crystal; system; functional; remark; result
hydrogen-passivated Si(100)-2×1 surface with one hydrogen atom on each dimer atom; "etch step H(g) → H (on the site's neighbour Si), with none of the surface's bonds parted, though Si-Si is stretched to 2.9 Å (the first reaction of H• near the C-Si back bond of (*Si)2(*SiH)CH; C in place of the reacting Si atom), 1.18 nm² cell"; rev-vdW-DF2//r2SCAN+rVV10; not checked against measurements; E(product) − E(separated reactants) -1.21 eV
adsorbed HI splitting into H* and I* on the Mo/Si-terminated (110) facet of tetragonal MoSi2; -; optB88-vdW//rev-vdW-DF2; not checked against measurements; ΔE of reaction with adsorbates at infinite separation -1.24 eV
(100)-oriented Si0.5Ge0.5 with a 2×1 surface whose dimer atoms each carry one H; "etch step (*Si)GeF3 + HF(g) + H2O(g) → *SiH + GeF4(g) + H2O(g) (HF breaking the last Ge-Si back bond, with H2O as the proton's relay; once the site has reacted with 2 HF), at the Ge that starts bonded to F at 1.73, F at 1.75, F at 1.75 and Si at 2.39 Å, whose 2.39 Å bond breaks, 1.22 nm² cell"; r2SCAN+rVV10; "not checked against measurements; may include the relief of strain in an etched pit; one random arrangement of the alloy"; "reaction energy ΔE_r (free reactants → free products) 0.25 eV; reaction energy ΔE_r (free reactants to adsorbed products, desorption excluded) -0.72 eV; total desorption energy of the two gaseous products 0.97 eV"
the reaction Ni(tmeda)Cl2* + Al(CH3)2Cl* → Ni(tmeda)Cl* + Al(CH3)2Cl2* on Al-terminated NiAl(100); tmeda: tetramethylethylenediamine; optB88-vdW//rev-vdW-DF2; this method puts whole depositions too far uphill; ΔE of reaction with adsorbates at infinite separation 0.15 eV
hydroxylated α-Al2O3(0001) (15.3 bridging OH nm⁻²); reaction O-H* + Al(acac)3 → O-Al(acac)2* + Hacac (first ligand exchange), 1.37 nm² cell; rev-vdW-DF2//r2SCAN+rVV10; not checked against measurements; energy of the separated products relative to the separated reactants for the best site identified -0.19 eV
the reaction Rh(acac)(cod)* + O* → Rh(cod)* + CH3C(O)2CHC(CH3)O* on Rh(100); acac: acetylacetonate, cod: 1,5-cyclooctadiene; r2SCAN+rVV10//rev-vdW-DF2; this method puts whole depositions too far uphill; ΔE of reaction with adsorbates at infinite separation 0.41 eV
hydrogenated amorphous silicon (a-Si:H) containing 10% hydrogen (H12Si108 supercell); reaction Si-H + CH3OH → Si-OCH3 + H2 of one molecule with one Si-H bond, at one 1.49 Å bond picked for a low product, with the attacked Si bonded to 1 H and 3 Si, and the leaving H to 1 Si; PBE0-D3(BJ) on r2SCAN+rVV10 geometries; "the same calculation in r2SCAN+rVV10 missed its lab check on reaction energies; a learned potential made the glass; some cells of the glass have a lower form"; ΔE_r (free gas + empty glass → reacted glass + free gaseous byproduct, < 0 if favorable) -0.70 eV
amorphous Hf2Si2O5N2; reaction Si-O + HBr → Si-Br + H-O of one molecule with one Si-O bond, at one 1.67 Å bond picked as typical, with the attacked Si bonded to 2 O and 2 N, and the leaving O to 2 Si at an angle of 129° to the bond; r2SCAN on r2SCAN+rVV10 geometries; "the same calculation in r2SCAN+rVV10 missed its lab check on reaction energies; a learned potential made the glass; other bonds change too; the search is unsure in glasses with a metal"; ΔE_rxn (vs. free molecule + empty glass, negative = favourable) 1.71 eV
CH3OH* → CH2OH* + H* on Cp-precovered Ru(0001) (1.3 Cp/nm²); 1.59 nm² cell; optB88-vdW//rev-vdW-DF2; not checked against measurements; ΔE of reaction with adsorbates at infinite separation -0.11 eV
the reaction Si2H6* → 2 SiH3* on Mo(110) precovered with 1.7 (CH3)3CN per nm²; 1.75 nm² cell; RPBE//rev-vdW-DF2; "not checked against measurements; an adsorbed state may be short-lived; only a state on top of the layer, and a chemisorbed one may have been missed; it may split as it lands"; ΔE of reaction with adsorbates at infinite separation -3.59 eV
cyclo[C(CH3)CH2CH2CH2CH2]* → cyclo[C(CH3)CH2CH2CH2CH]* + H* on the Si-terminated HfSi(210) surface (b < c < a setting); -; RPBE//rev-vdW-DF2; not checked against measurements; ΔE of reaction with adsorbates at infinite separation -0.11 eV
elementary step cyclo[CH(SiI2)CHCHCHCH]* → cyclo[CH(SiI)CHCHCHCH]* + I* on ZrSi2(021) with Si termination (lattice setting c < a < b); -; rev-vdW-DF2; not checked against measurements; ΔE of reaction with adsorbates at infinite separation -1.00 eV
the reaction Al(N(CH3)2)2(Cp)* → Al(N(CH3)2)(Cp)* + N(CH3)2* on Al/Ru-terminated RuAl(110); -; rev-vdW-DF2; "this method puts whole depositions too far uphill; an adsorbate's ring lies on the surface, and has nearly left its metal"; ΔE of reaction with adsorbates at infinite separation 0.55 eV
SiClCH2CHCH2_ad → CH2CHCH2_ad + SiCl_ad on NiSi(010) (Ni/Si-term., b < a < c); -; RPBE//rev-vdW-DF2; not checked against measurements; ΔE of reaction with adsorbates at infinite separation -0.11 eV
HCOOH* + F* → HCOO* + HF* step on the (111) surface of Pt; -; RPBE//rev-vdW-DF2; not checked against measurements; ΔE of reaction with adsorbates at infinite separation -0.62 eV
surface step Si3H8* → SiH3SiH2SiH2* + H* on the Ni termination of δ-Ni2Si(100) (cell axes b < a < c) covered beforehand with 5.7 CO per nm²; 1.05 nm² cell; rev-vdW-DF2; "not checked against measurements; the layer rearranges into a higher form than its reference, and a lower one may exist; it may split as it lands"; ΔE of reaction with adsorbates at infinite separation -0.37 eV